Relaxed structures from a DFT study of the reaction N-H* + SiH3(NiPr2) → N-SiH3* + HNiPr2 (first ligand exchange) on GaN(10-10), with one NH2 on each top Ga and one H on each top N

They can include metastable forms, forms that only their symmetry keeps from distorting, and reference structures, such as a clean host or a free molecule. Many lattices were held, and may come from another functional. Learned potentials proposed many of the starting structures, and made any amorphous part.

A slab (6 C, 48 Ga, 53 H, 61 N and 1 Si atoms), relaxed in r2SCAN+rVV10 with the first 72 atoms held:
169
Lattice="10.8451 0 0 -4.9375 9.0948 0 0 0 32.5" pbc="T T F"
H 2.153 0.94 6
H 4.947 2.454 6.001
H 7.739 3.969 6
H -0.313 5.485 6.001
H 2.476 7.003 6
H 5.271 8.517 6.001
H 4.32 0.944 6.148
H 7.113 2.458 6.148
H -0.94 3.975 6.149
H 1.854 5.49 6.149
H 4.644 7.007 6.148
H -3.407 8.523 6.148
N 1.445 0.383 6.471
N 4.237 1.899 6.471
N 7.03 3.414 6.471
N -1.023 4.93 6.472
N 1.769 6.446 6.472
N 4.561 7.962 6.471
H 8.385 1.216 7.479
H 0.332 2.733 7.479
H 3.125 4.248 7.479
H 5.918 5.764 7.479
H -2.135 7.279 7.479
H 0.656 8.796 7.479
Ga 1.394 0.711 8.309
Ga 4.186 2.227 8.309
Ga 6.979 3.743 8.309
Ga -1.074 5.258 8.309
Ga 1.718 6.775 8.31
Ga 4.51 8.29 8.309
N 8.537 0.934 8.448
N 0.484 2.45 8.448
N 3.276 3.966 8.448
N 6.068 5.481 8.448
N -1.985 6.997 8.448
N 0.807 8.513 8.448
Ga 6.809 0.778 9.312
N 3.084 0.95 9.274
Ga -1.244 2.294 9.312
N 5.876 2.466 9.274
Ga 1.548 3.81 9.312
N 8.668 3.982 9.274
Ga 4.341 5.326 9.312
N 0.615 5.498 9.275
Ga -3.712 6.841 9.312
N 3.407 7.013 9.274
Ga -0.92 8.357 9.312
N 6.199 8.529 9.274
N 7.122 0.198 11.128
Ga 2.79 1.514 11.105
N -0.93 1.714 11.127
Ga 5.582 3.03 11.106
N 1.862 3.23 11.127
Ga 8.374 4.546 11.106
N 4.654 4.745 11.127
Ga 0.321 6.062 11.106
N -3.399 6.261 11.127
Ga 3.113 7.577 11.106
N -0.607 7.777 11.128
Ga 5.905 9.093 11.105
Ga 5.421 0.001 12.048
N 1.697 0.198 12.031
Ga 8.213 1.517 12.048
N 4.489 1.714 12.031
Ga 0.16 3.033 12.048
N 7.282 3.229 12.032
Ga 2.952 4.549 12.048
N -0.771 4.745 12.032
Ga 5.745 6.064 12.048
N 2.021 6.261 12.031
Ga -2.309 7.58 12.048
N 4.813 7.777 12.031
Ga 1.389 0.759 13.863
N 8.519 0.955 13.885
Ga 4.184 2.276 13.863
N 0.455 2.471 13.884
Ga 6.985 3.792 13.863
N 3.25 3.987 13.88
Ga -1.073 5.303 13.868
N 6.05 5.506 13.879
Ga 1.717 6.825 13.871
N -2.003 7.018 13.882
Ga 4.511 8.336 13.872
N 0.785 8.537 13.887
Ga 6.826 0.753 14.81
N 3.092 0.95 14.781
Ga 9.605 2.268 14.828
N 5.894 2.466 14.77
Ga 1.545 3.793 14.806
N -2.162 3.986 14.792
Ga 4.341 5.315 14.795
N 0.623 5.512 14.801
Ga -3.706 6.826 14.81
N 3.41 7.028 14.801
Ga -0.916 8.332 14.808
N -4.633 8.542 14.796
Ga -0.006 0.018 16.625
Ga 2.756 1.543 16.589
Ga 5.574 3.068 16.572
N 1.828 3.229 16.633
Ga -2.473 4.571 16.612
N 4.64 4.748 16.615
Ga 0.313 6.066 16.634
N -3.395 6.268 16.635
Ga 3.118 7.583 16.648
N 7.117 0.191 16.667
N 9.887 1.702 16.671
N -0.611 7.776 16.663
N 4.489 1.718 17.429
Ga 5.405 0.014 17.52
N 1.722 0.182 17.509
N 7.282 3.228 17.465
N -0.76 4.718 17.509
N 2.04 6.211 17.506
N 4.86 7.736 17.464
Ga 0.153 2.995 17.629
Ga 2.971 4.484 17.595
Ga 5.76 6.011 17.588
Ga -2.31 7.542 17.629
Ga 8.195 1.495 17.661
H 1.538 0.564 18.445
H 4.305 2.13 18.357
H 7.111 3.576 18.414
H -0.962 5.119 18.437
H 4.666 7.994 18.439
H 1.943 6.561 18.465
N 3.346 3.708 19.284
N -1.935 6.823 19.328
H 2.973 8.047 19.269
N 0.519 2.365 19.374
N 6.081 5.436 19.358
N 5.459 0.027 19.515
N 8.208 1.241 19.523
H 2.56 3.122 19.572
H 5.491 4.643 19.601
H 6.073 0.844 19.68
H -0.194 1.7 19.674
H -2.731 6.269 19.652
H 4.542 0.253 19.896
H 8.488 2.093 20.007
H 3.496 4.379 20.031
H 5.866 6.163 20.039
H 0.489 3.103 20.073
H -1.702 7.463 20.08
H 0.995 8.425 20.162
H 4.878 8.122 20.359
H 0.594 6.037 20.524
H 3.022 6.425 20.51
Si 3.555 8.892 20.505
H 1.52 4.677 21.188
C 1.227 5.719 21.361
C 2.488 6.585 21.461
N 2.233 8.044 21.478
H 9.019 0.616 21.699
H 7.071 1.581 21.989
H 5.386 1.027 22.108
H 0.615 5.737 22.262
H 3.717 5.057 22.393
C 6.371 1 22.589
C 3.434 6.101 22.563
H 4.348 6.703 22.574
C 1.894 8.65 22.787
H -0.117 7.839 22.934
H 2.789 8.674 23.431
H 6.272 1.492 23.56
H 2.983 6.154 23.557
C 0.784 7.927 23.551
H 1.064 6.931 23.891
H 0.524 8.514 24.437

A slab (6 C, 48 Ga, 53 H, 61 N and 1 Si atoms), relaxed in r2SCAN+rVV10 with the first 72 atoms held:
169
Lattice="10.8451 0 0 -4.9375 9.0948 0 0 0 32.5" pbc="T T F"
H 2.153 0.94 6
H 4.947 2.454 6.001
H 7.739 3.969 6
H -0.313 5.485 6.001
H 2.476 7.003 6
H 5.271 8.517 6.001
H 4.32 0.944 6.148
H 7.113 2.458 6.148
H -0.94 3.975 6.149
H 1.854 5.49 6.149
H 4.644 7.007 6.148
H -3.407 8.523 6.148
N 1.445 0.383 6.471
N 4.237 1.899 6.471
N 7.03 3.414 6.471
N -1.023 4.93 6.472
N 1.769 6.446 6.472
N 4.561 7.962 6.471
H 8.385 1.216 7.479
H 0.332 2.733 7.479
H 3.125 4.248 7.479
H 5.918 5.764 7.479
H -2.135 7.279 7.479
H 0.656 8.796 7.479
Ga 1.394 0.711 8.309
Ga 4.186 2.227 8.309
Ga 6.979 3.743 8.309
Ga -1.074 5.258 8.309
Ga 1.718 6.775 8.31
Ga 4.51 8.29 8.309
N 8.537 0.934 8.448
N 0.484 2.45 8.448
N 3.276 3.966 8.448
N 6.068 5.481 8.448
N -1.985 6.997 8.448
N 0.807 8.513 8.448
Ga 6.809 0.778 9.312
N 3.084 0.95 9.274
Ga -1.244 2.294 9.312
N 5.876 2.466 9.274
Ga 1.548 3.81 9.312
N 8.668 3.982 9.274
Ga 4.341 5.326 9.312
N 0.615 5.498 9.275
Ga -3.712 6.841 9.312
N 3.407 7.013 9.274
Ga -0.92 8.357 9.312
N 6.199 8.529 9.274
N 7.122 0.198 11.128
Ga 2.79 1.514 11.105
N -0.93 1.714 11.127
Ga 5.582 3.03 11.106
N 1.862 3.23 11.127
Ga 8.374 4.546 11.106
N 4.654 4.745 11.127
Ga 0.321 6.062 11.106
N -3.399 6.261 11.127
Ga 3.113 7.577 11.106
N -0.607 7.777 11.128
Ga 5.905 9.093 11.105
Ga 5.421 0.001 12.048
N 1.697 0.198 12.031
Ga 8.213 1.517 12.048
N 4.489 1.714 12.031
Ga 0.16 3.033 12.048
N 7.282 3.229 12.032
Ga 2.952 4.549 12.048
N -0.771 4.745 12.032
Ga 5.745 6.064 12.048
N 2.021 6.261 12.031
Ga -2.309 7.58 12.048
N 4.813 7.777 12.031
Ga 1.394 0.759 13.864
N 8.517 0.955 13.889
Ga 4.183 2.274 13.865
N 0.458 2.471 13.885
Ga 6.983 3.789 13.864
N 3.25 3.986 13.879
Ga -1.072 5.306 13.868
N 6.051 5.505 13.878
Ga 1.713 6.825 13.867
N -2.002 7.02 13.882
Ga 4.511 8.337 13.87
N 0.785 8.537 13.885
Ga 6.817 0.749 14.813
N 3.09 0.954 14.789
Ga 9.61 2.269 14.821
N 5.892 2.465 14.776
Ga 1.547 3.794 14.809
N -2.161 3.983 14.79
Ga 4.344 5.312 14.793
N 0.625 5.512 14.799
Ga -3.704 6.826 14.807
N 3.41 7.024 14.79
Ga -0.914 8.336 14.817
N -4.633 8.543 14.796
Ga 0.003 0.008 16.627
Ga 2.764 1.54 16.605
Ga 5.561 3.06 16.582
N 1.83 3.229 16.636
Ga -2.47 4.578 16.605
N 4.639 4.748 16.614
Ga 0.31 6.082 16.629
N -3.397 6.269 16.633
Ga 3.112 7.584 16.625
N 7.114 0.19 16.67
N 9.902 1.701 16.678
N -0.604 7.788 16.655
N 4.849 7.733 17.449
N 1.722 0.173 17.516
N 4.484 1.718 17.45
N 7.283 3.226 17.468
N -0.757 4.721 17.495
N 2.039 6.229 17.505
Ga 5.406 0.009 17.614
Ga 8.201 1.509 17.577
Ga 0.159 3.009 17.633
Ga 2.968 4.494 17.594
Ga 5.76 6.01 17.584
Ga -2.288 7.535 17.624
H 4.32 2.105 18.39
H 7.103 3.602 18.407
H -0.978 5.142 18.415
H 4.648 7.981 18.425
H 1.555 0.524 18.465
H 1.917 6.549 18.47
N 3.317 3.802 19.313
N 6.08 5.391 19.339
N -1.892 6.781 19.3
N 0.509 2.472 19.407
N 8.173 1.249 19.534
H 3.291 8.003 19.534
N 0.678 9.078 19.484
H 2.537 3.205 19.598
H 5.401 4.676 19.598
H 7.143 1.058 19.653
H -2.692 6.335 19.741
H -0.01 1.67 19.755
H 4.78 0.241 19.999
H 8.379 2.148 19.972
H 3.405 4.516 20.03
H 5.998 6.124 20.04
H -1.442 7.391 19.972
H 1.145 8.329 19.988
H 0.361 3.21 20.091
H 5.35 8.498 20.15
Si 3.952 8.959 20.601
H 3.506 6.484 20.793
H 1.086 6.29 21.098
H 9.495 0.925 21.526
H 1.962 4.847 21.636
C 3.108 6.68 21.802
N 2.98 8.148 21.849
C 1.783 5.906 21.853
H 7.794 1.756 22.336
H 6.168 1.043 22.373
H 4.32 5.053 22.576
H 5.101 6.642 22.657
H 1.287 5.957 22.821
C 4.148 6.116 22.774
C 7.12 1.123 22.91
C 2.758 8.819 23.147
H 0.798 8.005 23.6
H 3.713 8.93 23.691
H 3.844 6.208 23.819
H 6.936 1.618 23.868
C 1.78 8.099 24.074
H 2.112 7.109 24.383
H 1.657 8.699 24.98

A slab (6 C, 48 Ga, 53 H, 61 N and 1 Si atoms), relaxed in r2SCAN+rVV10 with the first 72 atoms held:
169
Lattice="10.8451 0 0 -4.9375 9.0948 0 0 0 32.5" pbc="T T F"
H 2.153 0.94 6
H 4.947 2.454 6.001
H 7.739 3.969 6
H -0.313 5.485 6.001
H 2.476 7.003 6
H 5.271 8.517 6.001
H 4.32 0.944 6.148
H 7.113 2.458 6.148
H -0.94 3.975 6.149
H 1.854 5.49 6.149
H 4.644 7.007 6.148
H -3.407 8.523 6.148
N 1.445 0.383 6.471
N 4.237 1.899 6.471
N 7.03 3.414 6.471
N -1.023 4.93 6.472
N 1.769 6.446 6.472
N 4.561 7.962 6.471
H 8.385 1.216 7.479
H 0.332 2.733 7.479
H 3.125 4.248 7.479
H 5.918 5.764 7.479
H -2.135 7.279 7.479
H 0.656 8.796 7.479
Ga 1.394 0.711 8.309
Ga 4.186 2.227 8.309
Ga 6.979 3.743 8.309
Ga -1.074 5.258 8.309
Ga 1.718 6.775 8.31
Ga 4.51 8.29 8.309
N 8.537 0.934 8.448
N 0.484 2.45 8.448
N 3.276 3.966 8.448
N 6.068 5.481 8.448
N -1.985 6.997 8.448
N 0.807 8.513 8.448
Ga 6.809 0.778 9.312
N 3.084 0.95 9.274
Ga -1.244 2.294 9.312
N 5.876 2.466 9.274
Ga 1.548 3.81 9.312
N 8.668 3.982 9.274
Ga 4.341 5.326 9.312
N 0.615 5.498 9.275
Ga -3.712 6.841 9.312
N 3.407 7.013 9.274
Ga -0.92 8.357 9.312
N 6.199 8.529 9.274
N 7.122 0.198 11.128
Ga 2.79 1.514 11.105
N -0.93 1.714 11.127
Ga 5.582 3.03 11.106
N 1.862 3.23 11.127
Ga 8.374 4.546 11.106
N 4.654 4.745 11.127
Ga 0.321 6.062 11.106
N -3.399 6.261 11.127
Ga 3.113 7.577 11.106
N -0.607 7.777 11.128
Ga 5.905 9.093 11.105
Ga 5.421 0.001 12.048
N 1.697 0.198 12.031
Ga 8.213 1.517 12.048
N 4.489 1.714 12.031
Ga 0.16 3.033 12.048
N 7.282 3.229 12.032
Ga 2.952 4.549 12.048
N -0.771 4.745 12.032
Ga 5.745 6.064 12.048
N 2.021 6.261 12.031
Ga -2.309 7.58 12.048
N 4.813 7.777 12.031
Ga 1.394 0.759 13.868
N 8.516 0.956 13.88
Ga 4.185 2.277 13.868
N 0.463 2.472 13.88
Ga 6.979 3.791 13.866
N 3.255 3.989 13.881
Ga -1.072 5.308 13.866
N 6.047 5.504 13.881
Ga 1.719 6.826 13.867
N -2.007 7.019 13.88
Ga 4.511 8.339 13.868
N 0.785 8.536 13.879
Ga 6.816 0.757 14.805
N 3.094 0.958 14.796
Ga 9.608 2.274 14.806
N 5.887 2.473 14.792
Ga 1.555 3.789 14.807
N -2.165 3.989 14.789
Ga 4.347 5.307 14.807
N 0.629 5.506 14.792
Ga 7.137 6.823 14.808
N 3.419 7.023 14.797
Ga -0.916 8.337 14.804
N -4.635 8.539 14.8
Ga -0.007 0.02 16.625
N 7.111 0.199 16.638
Ga 2.781 1.534 16.619
N 9.904 1.714 16.639
Ga 5.571 3.057 16.611
N 1.849 3.228 16.639
Ga -2.477 4.574 16.607
N 4.64 4.75 16.64
Ga 0.315 6.086 16.613
N 7.432 6.266 16.639
Ga 3.107 7.6 16.621
N -0.616 7.781 16.635
N 1.719 0.174 17.516
N 4.508 1.697 17.499
N 7.297 3.22 17.491
N -0.753 4.727 17.488
N 2.04 6.239 17.503
N 4.832 7.76 17.511
Ga 8.212 1.493 17.592
Ga 0.161 3.005 17.601
Ga 2.957 4.509 17.611
Ga 5.75 6.027 17.613
Ga -2.295 7.539 17.608
Ga 0.485 9.067 17.603
H 4.324 2.077 18.436
H 7.124 3.587 18.433
H -0.941 5.113 18.423
H 1.865 6.612 18.443
H 1.537 0.55 18.454
H 4.648 8.115 18.455
N 3.269 3.813 19.341
N -1.947 6.809 19.32
N 0.799 8.405 19.346
N 8.489 0.894 19.368
N 0.45 2.359 19.358
N 6.067 5.377 19.361
H 7.784 0.193 19.601
H -0.292 1.7 19.599
H 2.534 3.146 19.585
H 5.368 4.669 19.59
H -2.706 6.179 19.586
H 0.117 7.688 19.589
H 5.7 0.006 20.084
H 8.386 1.638 20.054
H 0.423 3.088 20.066
H 3.272 4.512 20.078
H 5.974 6.084 20.088
H -1.882 7.5 20.061
H 3.493 7.03 20.198
H -3.885 8.097 20.619
H 9.801 0.025 21.264
H 1.351 0.609 21.292
C -3.927 8.692 21.534
Si 3.438 7.018 21.683
H 3.004 5.663 22.112
H 2.39 8 22.085
C 5.493 8.72 22.074
H 6.751 5.29 22.169
N 4.984 7.362 22.343
H -3.227 8.258 22.256
H 5.186 4.633 22.665
H -0.239 1.579 22.988
C 6.044 5.225 23
C 10.295 0.568 23.268
C 5.6 6.614 23.45
H 9.26 0.61 23.617
H 6.5 7.171 23.734
H 6.52 4.685 23.823
H 0.081 0.251 24.105
H 3.795 5.957 24.462
C 4.699 6.534 24.683
H 4.395 7.529 25.013
H 5.214 6.037 25.51

A slab (6 C, 48 Ga, 53 H, 61 N and 1 Si atoms), relaxed in r2SCAN+rVV10 with the first 72 atoms held:
169
Lattice="10.8451 0 0 -4.9375 9.0948 0 0 0 32.5" pbc="T T F"
H 2.153 0.94 6
H 4.947 2.454 6.001
H 7.739 3.969 6
H -0.313 5.485 6.001
H 2.476 7.003 6
H 5.271 8.517 6.001
H 4.32 0.944 6.148
H 7.113 2.458 6.148
H -0.94 3.975 6.149
H 1.854 5.49 6.149
H 4.644 7.007 6.148
H -3.407 8.523 6.148
N 1.445 0.383 6.471
N 4.237 1.899 6.471
N 7.03 3.414 6.471
N -1.023 4.93 6.472
N 1.769 6.446 6.472
N 4.561 7.962 6.471
H 8.385 1.216 7.479
H 0.332 2.733 7.479
H 3.125 4.248 7.479
H 5.918 5.764 7.479
H -2.135 7.279 7.479
H 0.656 8.796 7.479
Ga 1.394 0.711 8.309
Ga 4.186 2.227 8.309
Ga 6.979 3.743 8.309
Ga -1.074 5.258 8.309
Ga 1.718 6.775 8.31
Ga 4.51 8.29 8.309
N 8.537 0.934 8.448
N 0.484 2.45 8.448
N 3.276 3.966 8.448
N 6.068 5.481 8.448
N -1.985 6.997 8.448
N 0.807 8.513 8.448
Ga 6.809 0.778 9.312
N 3.084 0.95 9.274
Ga -1.244 2.294 9.312
N 5.876 2.466 9.274
Ga 1.548 3.81 9.312
N 8.668 3.982 9.274
Ga 4.341 5.326 9.312
N 0.615 5.498 9.275
Ga -3.712 6.841 9.312
N 3.407 7.013 9.274
Ga -0.92 8.357 9.312
N 6.199 8.529 9.274
N 7.122 0.198 11.128
Ga 2.79 1.514 11.105
N -0.93 1.714 11.127
Ga 5.582 3.03 11.106
N 1.862 3.23 11.127
Ga 8.374 4.546 11.106
N 4.654 4.745 11.127
Ga 0.321 6.062 11.106
N -3.399 6.261 11.127
Ga 3.113 7.577 11.106
N -0.607 7.777 11.128
Ga 5.905 9.093 11.105
Ga 5.421 0.001 12.048
N 1.697 0.198 12.031
Ga 8.213 1.517 12.048
N 4.489 1.714 12.031
Ga 0.16 3.033 12.048
N 7.282 3.229 12.032
Ga 2.952 4.549 12.048
N -0.771 4.745 12.032
Ga 5.745 6.064 12.048
N 2.021 6.261 12.031
Ga -2.309 7.58 12.048
N 4.813 7.777 12.031
Ga 1.396 0.76 13.867
N 8.516 0.956 13.88
Ga 4.187 2.277 13.869
N 0.464 2.472 13.879
Ga 6.979 3.791 13.868
N 3.255 3.989 13.88
Ga -1.074 5.307 13.867
N 6.047 5.504 13.88
Ga 1.717 6.825 13.867
N -2.006 7.02 13.881
Ga 4.512 8.339 13.867
N 0.785 8.537 13.881
Ga 6.815 0.758 14.807
N 3.095 0.959 14.797
Ga 9.608 2.275 14.804
N 5.887 2.474 14.798
Ga 1.555 3.79 14.806
N -2.166 3.99 14.795
Ga 4.348 5.304 14.807
N 0.626 5.506 14.792
Ga 7.138 6.823 14.807
N 3.42 7.021 14.791
Ga -0.915 8.337 14.81
N -4.633 8.539 14.795
Ga -0.009 0.022 16.618
N 7.109 0.202 16.64
Ga 2.782 1.536 16.619
N 9.906 1.718 16.636
Ga 5.576 3.05 16.622
N 1.851 3.231 16.639
Ga -2.479 4.57 16.618
N 4.644 4.744 16.64
Ga 0.312 6.087 16.612
N 7.433 6.263 16.639
Ga 3.105 7.604 16.61
N -0.62 7.781 16.641
N 1.715 0.179 17.507
N 4.507 1.69 17.507
N 7.302 3.211 17.507
N -0.753 4.729 17.499
N 2.039 6.244 17.49
N 4.829 7.759 17.495
Ga 8.221 1.483 17.601
Ga 0.163 3.003 17.604
Ga 2.955 4.521 17.599
Ga 5.747 6.033 17.604
Ga -2.305 7.544 17.608
Ga 0.491 9.055 17.62
H 1.542 0.548 18.449
H 4.327 2.058 18.447
H 7.122 3.578 18.449
H -0.938 5.11 18.435
H 1.857 6.623 18.428
H 4.646 8.135 18.434
N 8.552 0.803 19.336
N -1.992 6.856 19.341
N 0.813 8.333 19.338
N 0.472 2.361 19.358
N 3.235 3.898 19.366
N 6.053 5.393 19.358
H 7.814 0.148 19.594
H -0.212 1.641 19.59
H 2.493 3.24 19.609
H 5.343 4.705 19.609
H -2.731 6.2 19.599
H 0.091 7.645 19.556
H 8.558 1.519 20.057
H 0.384 3.074 20.077
H 3.198 4.639 20.062
H 6.007 6.115 20.073
H -1.959 7.558 20.075
H 0.808 8.989 20.117
H 5.742 2.345 20.265
H 3.511 1.544 20.933
Si 4.79 2.139 21.386
H 2.542 8.343 21.719
H 7.388 1.733 21.884
H 4.51 3.465 22.012
H -1.636 8.514 22.013
H -0.177 7.516 22.147
N 5.549 0.991 22.431
C 6.987 1.121 22.704
C -0.884 8.131 22.71
C 2.766 8.866 22.652
H 3.849 9.008 22.719
C 4.77 0.196 23.397
H -1.398 7.499 23.44
H 3.019 1.474 23.545
H 2.467 8.222 23.486
C 7.285 1.862 24.008
H 6.815 2.849 24.011
H 8.363 1.992 24.142
H 0.549 8.862 24.106
C 3.787 1.047 24.2
H 4.3 1.871 24.702
H 6.912 1.304 24.873
H 3.275 0.443 24.954

A slab (6 C, 48 Ga, 53 H, 61 N and 1 Si atoms), relaxed in r2SCAN+rVV10 with the first 72 atoms held:
169
Lattice="10.8451 0 0 -4.9375 9.0948 0 0 0 32.5" pbc="T T F"
H 2.153 0.94 6
H 4.947 2.454 6.001
H 7.739 3.969 6
H -0.313 5.485 6.001
H 2.476 7.003 6
H 5.271 8.517 6.001
H 4.32 0.944 6.148
H 7.113 2.458 6.148
H -0.94 3.975 6.149
H 1.854 5.49 6.149
H 4.644 7.007 6.148
H -3.407 8.523 6.148
N 1.445 0.383 6.471
N 4.237 1.899 6.471
N 7.03 3.414 6.471
N -1.023 4.93 6.472
N 1.769 6.446 6.472
N 4.561 7.962 6.471
H 8.385 1.216 7.479
H 0.332 2.733 7.479
H 3.125 4.248 7.479
H 5.918 5.764 7.479
H -2.135 7.279 7.479
H 0.656 8.796 7.479
Ga 1.394 0.711 8.309
Ga 4.186 2.227 8.309
Ga 6.979 3.743 8.309
Ga -1.074 5.258 8.309
Ga 1.718 6.775 8.31
Ga 4.51 8.29 8.309
N 8.537 0.934 8.448
N 0.484 2.45 8.448
N 3.276 3.966 8.448
N 6.068 5.481 8.448
N -1.985 6.997 8.448
N 0.807 8.513 8.448
Ga 6.809 0.778 9.312
N 3.084 0.95 9.274
Ga -1.244 2.294 9.312
N 5.876 2.466 9.274
Ga 1.548 3.81 9.312
N 8.668 3.982 9.274
Ga 4.341 5.326 9.312
N 0.615 5.498 9.275
Ga -3.712 6.841 9.312
N 3.407 7.013 9.274
Ga -0.92 8.357 9.312
N 6.199 8.529 9.274
N 7.122 0.198 11.128
Ga 2.79 1.514 11.105
N -0.93 1.714 11.127
Ga 5.582 3.03 11.106
N 1.862 3.23 11.127
Ga 8.374 4.546 11.106
N 4.654 4.745 11.127
Ga 0.321 6.062 11.106
N -3.399 6.261 11.127
Ga 3.113 7.577 11.106
N -0.607 7.777 11.128
Ga 5.905 9.093 11.105
Ga 5.421 0.001 12.048
N 1.697 0.198 12.031
Ga 8.213 1.517 12.048
N 4.489 1.714 12.031
Ga 0.16 3.033 12.048
N 7.282 3.229 12.032
Ga 2.952 4.549 12.048
N -0.771 4.745 12.032
Ga 5.745 6.064 12.048
N 2.021 6.261 12.031
Ga -2.309 7.58 12.048
N 4.813 7.777 12.031
Ga 1.396 0.758 13.867
N 8.516 0.956 13.88
Ga 4.187 2.277 13.867
N 0.463 2.471 13.88
Ga 6.98 3.789 13.868
N 3.255 3.988 13.879
Ga -1.074 5.305 13.868
N 6.048 5.502 13.88
Ga 1.717 6.824 13.868
N -2.007 7.017 13.879
Ga 4.51 8.338 13.867
N 0.786 8.535 13.88
Ga 6.817 0.757 14.807
N 3.097 0.958 14.793
Ga 9.607 2.273 14.808
N 5.888 2.473 14.796
Ga 1.555 3.788 14.804
N -2.165 3.989 14.797
Ga 4.348 5.303 14.805
N 0.626 5.504 14.794
Ga 7.138 6.82 14.806
N 3.419 7.02 14.793
Ga -0.915 8.335 14.803
N -4.634 8.536 14.793
Ga -0.009 0.021 16.616
N 7.111 0.199 16.639
Ga 2.783 1.536 16.615
N 9.901 1.715 16.64
Ga 5.576 3.052 16.619
N 1.852 3.23 16.636
Ga -2.476 4.565 16.621
N 4.643 4.745 16.638
Ga 0.312 6.08 16.617
N 7.435 6.259 16.639
Ga 3.107 7.6 16.614
N -0.621 7.773 16.634
N 1.716 0.178 17.495
N 4.51 1.69 17.505
N 7.299 3.211 17.506
N -0.751 4.721 17.509
N 2.039 6.241 17.498
N 4.831 7.758 17.5
Ga 8.217 1.482 17.612
Ga 0.17 2.991 17.608
Ga 2.955 4.515 17.602
Ga 5.75 6.031 17.604
Ga -2.306 7.548 17.601
Ga 0.488 9.053 17.602
H 1.53 0.56 18.431
H 4.334 2.059 18.447
H 7.114 3.583 18.445
H 1.857 6.619 18.437
H 4.654 8.13 18.441
H -0.93 5.092 18.45
N 0.512 2.291 19.331
N 0.789 8.358 19.336
N 8.524 0.835 19.36
N 3.274 3.869 19.351
N 6.048 5.374 19.353
N -2.003 6.899 19.351
H 7.831 0.125 19.599
H -0.244 1.663 19.611
H 2.596 3.146 19.59
H 5.312 4.705 19.588
H -2.715 6.21 19.595
H 0.063 7.674 19.559
H 8.457 1.54 20.092
H 0.572 2.999 20.057
H 3.201 4.577 20.077
H 6.019 6.093 20.071
H -2.045 7.618 20.068
H 0.742 9.059 20.068
H 6.097 1.914 20.639
H 8.259 3.983 20.689
H -0.994 3.631 21.394
H 5.831 3.435 21.478
H 4.647 2.139 21.65
C 5.717 2.353 21.57
C -1.954 4.123 21.572
H -1.764 5.195 21.684
H 1.609 8.837 22.04
H 3.975 8.787 22.181
H -0.405 1.539 22.393
N 7.922 2.104 22.653
C 6.487 1.794 22.766
C 8.222 3.546 22.813
C 6.223 0.304 22.921
Si 9.179 0.951 22.91
H 7.252 4.044 22.931
H 5.151 0.134 23.052
H 6.102 2.291 23.676
H 1.795 8.984 23.797
H -0.809 3.417 24.013
C -1.815 3.844 24.075
H -1.703 4.923 24.211
H 9.425 0.585 24.339
H 8.54 3.434 24.962
